## BePu$_2$Si$_3$ in Fmmm
r²SCAN results
density ρ: 8.72 g/cm^3
ΔE vs. competing phases: -19 meV per atom
cohesive energy E$_c$: 4.65 eV/atom
density of states at the Fermi energy: 0.50 per eV per atom

## Be$_3$W in R$\bar{3}$m
r²SCAN results
density ρ: 9.13 g/cm^3
ΔE vs. competing phases: 28 meV per atom
cohesive energy E$_c$: 5.06 eV/atom
density of states at the Fermi energy: 0.16 per eV per atom

## GeNbSb in P4/nmm
LDA results
density ρ: 8.69 g/cm^3
ΔE vs. competing phases: -35 meV per atom
density of states at the Fermi energy: 0.25 per eV per atom

## Ge$_3$Y in Cmcm
r2SCAN+rVV10 results
density ρ: 6.23 g/cm^3
ΔE vs. competing phases: 31 meV per atom
cohesive energy E$_c$: 4.64 eV/atom
density of states at the Fermi energy: 0.29 per eV per atom

## Zr5SiSb2 in I4/mcm
r2SCAN+rVV10 results
density ρ: 7.26 g/cm^3
ΔE vs. competing phases: -17 meV per atom
cohesive energy E$_c$: 5.93 eV/atom
density of states at the Fermi energy: 0.58 per eV per atom

## ScZrMnNi3 in R3m
r²SCAN results
density ρ: 7.13 g/cm^3
ΔE vs. competing phases: 16 meV per atom
cohesive energy E$_c$: 4.87 eV/atom
density of states at the Fermi energy: 0.76 per eV per atom

## C$_5$V$_6$ in P3$_1$12
GGA-PBEsol results
density ρ: 5.82 g/cm^3
ΔE vs. competing phases: -26 meV per atom
density of states at the Fermi energy: 0.50 per eV per atom

## CoMgSi$_2$ in Cmcm
r²SCAN results
density ρ: 4.26 g/cm^3
ΔE vs. competing phases: 55 meV per atom
cohesive energy E$_c$: 4.23 eV/atom
density of states at the Fermi energy: 0.33 per eV per atom

## BeNi$_2$ in I4/mmm
r²SCAN results
density ρ: 7.57 g/cm^3
ΔE vs. competing phases: 30 meV per atom
cohesive energy E$_c$: 4.65 eV/atom
density of states at the Fermi energy: 0.52 per eV per atom

## hexagonal ditantalum nitride in P$\bar{3}$1m
r²SCAN results
density ρ: 15.68 g/cm^3
ΔE vs. competing phases: -107 meV per atom
cohesive energy E$_c$: 7.89 eV/atom
density of states at the Fermi energy: 0.29 per eV per atom
measured: Ta2N (P63/mmc): cohesive energy = 7.98 eV per atom (atomization enthalpy at 298 K, thermochemical cycle); Ta2N (hexagonal): density = 15.81 g/cm³

## cesium zirconate in Cmcm
r²SCAN results
density ρ: 5.15 g/cm^3
ΔE vs. competing phases: -70 meV per atom
cohesive energy E$_c$: 5.25 eV/atom
measured: density = 5.2 g/cm³ (orthorhombic, theoretical (X-ray) density)

## S$_4$SiSr$_2$ in P2$_1$/m
r2SCAN+rVV10 results
density ρ: 3.26 g/cm^3
ΔE vs. competing phases: -65 meV per atom
cohesive energy E$_c$: 4.84 eV/atom
measured: density = 3.18 g/cm³ (monoclinic, direct density measurement)

## N$_4$Nb$_3$Ti in Pm$\bar{3}$m
r²SCAN results
density ρ: 7.60 g/cm^3
ΔE vs. competing phases: 178 meV per atom
cohesive energy E$_c$: 6.70 eV/atom
density of states at the Fermi energy: 0.46 per eV per atom

## Hf$_5$Sb$_3$ in P6$_3$/mcm
r²SCAN results
density ρ: 12.08 g/cm^3
ΔE vs. competing phases: 64 meV per atom
cohesive energy E$_c$: 5.42 eV/atom
density of states at the Fermi energy: 0.89 per eV per atom

## B$_4$Ta$_3$Ti in Pmm2
r²SCAN results
density ρ: 11.92 g/cm^3
ΔE vs. competing phases: -9 meV per atom
cohesive energy E$_c$: 7.57 eV/atom
density of states at the Fermi energy: 0.22 per eV per atom

## Al$_7$O$_{48}$ScTa$_{16}$ in Fmmm
r²SCAN results
density ρ: 8.28 g/cm^3
ΔE vs. competing phases: 45 meV per atom
cohesive energy E$_c$: 7.15 eV/atom

## BiCaZr in I4/mmm
r2SCAN+rVV10 results
density ρ: 6.80 g/cm^3
ΔE vs. competing phases: 61 meV per atom
cohesive energy E$_c$: 4.26 eV/atom
density of states at the Fermi energy: 0.76 per eV per atom

## Hf2Ta2C3 in C2/m
r²SCAN results
density ρ: 13.48 g/cm^3
cohesive energy E$_c$: 8.24 eV/atom
density of states at the Fermi energy: 0.284 per eV per atom

## spinel zinc cobaltite
r²SCAN results
density ρ: 6.27 g/cm^3
ΔE vs. competing phases: -58 meV per atom
cohesive energy E$_c$: 4.68 eV/atom

## Ca$_3$Co$_2$Ge$_3$O$_{12}$ in Ia$\bar{3}$d
r2SCAN+U results
density ρ: 4.63 g/cm^3
ΔE vs. competing phases: 0 meV per atom

## rock-salt yttrium monoselenide in Fm$\bar{3}$m
r²SCAN results
density ρ: 5.84 g/cm^3
cohesive energy E$_c$: 5.33 eV/atom
density of states at the Fermi energy: 0.498 per eV per atom

## CeZr11O24 in Cm
r²SCAN results
density ρ: 6.14 g/cm^3
ΔE vs. competing phases: 36 meV per atom
cohesive energy E$_c$: 7.45 eV/atom

## Cs$_{24}$O$_{24}$Pr$_7$Ti in Cm
r2SCAN0 results
density ρ: 4.91 g/cm^3
ΔE vs. competing phases: 86 meV per atom

## Nb3P in P42/n, no spin
r²SCAN results
density ρ: 7.82 g/cm^3
cohesive energy E$_c$: 6.40 eV/atom
density of states at the Fermi energy: 0.632 per eV per atom
measured: Nb3P (P42/n): density = 7.875 g/cm³ (X-ray)

## Ag$_3$BiTe$_4$ in P$\bar{1}$
r2SCAN+rVV10 results
density ρ: 7.92 g/cm^3
ΔE vs. competing phases: 36 meV per atom
cohesive energy E$_c$: 2.85 eV/atom
density of states at the Fermi energy: 0.01 per eV per atom

## Cs$_2$F$_4$O$_2$Te in I4/mmm
r2SCAN+rVV10 results
density ρ: 4.45 g/cm^3
ΔE vs. competing phases: 12 meV per atom
cohesive energy E$_c$: 3.77 eV/atom

## CoTe7Se8O32 in P1
r²SCAN results
density ρ: 4.66 g/cm^3
cohesive energy E$_c$: 3.61 eV/atom

## Be$_{31}$CoO$_{32}$ in Fmm2
r2SCAN0 results
density ρ: 3.09 g/cm^3
ΔE vs. competing phases: 36 meV per atom

## ScTaC in P3m1
r2SCAN+rVV10 results
density ρ: 8.71 g/cm^3
ΔE vs. competing phases: 109 meV per atom
cohesive energy E$_c$: 7.30 eV/atom
density of states at the Fermi energy: 0.54 per eV per atom

## HgO$_2$Pb in R$\bar{3}$m
vdW-DF-cx results
density ρ: 8.90 g/cm^3
ΔE vs. competing phases: 47 meV per atom

## Ge$_3$Zr$_5$ in P6$_3$/mcm
r2SCAN+rVV10 results
density ρ: 7.10 g/cm^3
ΔE vs. competing phases: -11 meV per atom
cohesive energy E$_c$: 6.16 eV/atom
density of states at the Fermi energy: 0.41 per eV per atom
measured: density = 7.29 g/cm³ (Mn5Si3 type, x-ray density)

## Ga$_2$Ni in Fm$\bar{3}$m
r²SCAN results
density ρ: 7.39 g/cm^3
cohesive energy E$_c$: 3.76 eV/atom
density of states at the Fermi energy: 0.391 per eV per atom